Computed values

Formula & Case & Functional & Remark & Isotropic ⁶⁹Ga hyperfine coupling [MHz] & Principal ⁶⁹Ga hyperfine value (smallest in size) [MHz] & Principal ⁶⁹Ga hyperfine value (middle in size) [MHz] & Principal ⁶⁹Ga hyperfine value (largest in size) [MHz] \\
\hline
non-crystalline InGaZnO$_4$ & Ga atom (neighbours O at 1.91, 1.92, 2.04 and 2.08 Å; nearest metal In at 2.99 Å; 2.21 Å from the defect) with the most spin in its sphere at an O vacancy (charge +1; the missing O was bonded to 1 In and 2 Ga; nearest metals Ga at 2.2 Å, In at 2.3 Å, Ga at 2.9 Å, In at 2.9 Å and Zn at 3.6 Å) & HSE06 on r2SCAN geometries & not checked against measurements; a learned potential made the glass; this method's Ga and In couplings were 30 to 70% too small in two measured radicals; the isotropic part lacks core polarization; this form is never the stable one in HSE06 & 1265 & 1216 & 1219 & 1360 \\
non-crystalline Ga$_2$O$_3$ & Ga atom (neighbours O at 1.88, 1.94, 2.08 and 2.31 Å; nearest metal Ga at 2.99 Å; 1.89 Å from the defect) with the most spin in its sphere at an O vacancy (charge +1; the missing O was bonded to 3 Ga; nearest metals Ga at 1.9 Å, Ga at 2.3 Å, Ga at 2.9 Å, Ga at 3.2 Å and Ga at 3.5 Å) & r2SCAN & not checked against measurements; a learned potential made the glass; this method's Ga and In couplings were 30 to 70% too small in two measured radicals; the isotropic part lacks core polarization; this form is never the stable one in HSE06 & 4044 & 3967 & 3969 & 4197 \\
amorphous gallium zinc oxide with an atomic Ga:Zn ratio of 5:1 & Ga atom (neighbours O at 1.86, 1.87 and 1.91 Å; H at 2.18 Å; nearest metal Ga at 3.07 Å; 1.7 Å from the defect) with the most spin in its sphere at an O vacancy holding one H (charge 0; as H on metal; the missing O was bonded to 3 Ga; nearest metals Ga at 1.7 Å, Ga at 1.8 Å, Ga at 2.0 Å, Ga at 3.2 Å and Ga at 3.5 Å) & LAK on r2SCAN geometries & not checked against measurements; a learned potential made the glass; the isotropic part lacks core polarization; this form is never the stable one in HSE06 & 2393 & 2332 & 2333 & 2515 \\
amorphous gallium zinc oxide with an atomic Ga:Zn ratio of 2:1 & Ga atom (neighbours O at 1.83, 1.88, 2.03 and 2.03 Å; H at 1.72 Å; nearest metal Ga at 2.84 Å; 1.72 Å from the defect) at an O vacancy holding one H (charge 0; as H on metal; the missing O was bonded to 3 Ga; nearest metals Ga at 1.7 Å, Ga at 1.9 Å, Ga at 2.2 Å, Zn at 3.1 Å and Ga at 3.1 Å) & HSE06 on r2SCAN geometries & not checked against measurements; a learned potential made the glass; this method's Ga and In couplings were 30 to 70% too small in two measured radicals; the isotropic part lacks core polarization; this form is never the stable one in HSE06 & 431 & 405 & 405 & 482 \\
amorphous In-Ga oxide (In:Ga = 1:5) & Ga atom (neighbours O at 1.85, 1.88 and 1.91 Å; H at 1.57 Å; nearest metal In at 3.18 Å; 1.56 Å from the defect) at an O vacancy holding one H (charge 0; as H on metal; the missing O was bonded to 1 In and 2 Ga; nearest metals Ga at 1.9 Å, In at 2.1 Å, Ga at 2.1 Å, Ga at 3.1 Å and Ga at 3.6 Å) & LAK on r2SCAN geometries & not checked against measurements; a learned potential made the glass; the isotropic part lacks core polarization; this form is never the stable one in HSE06 & 245 & 231 & 231 & 274 \\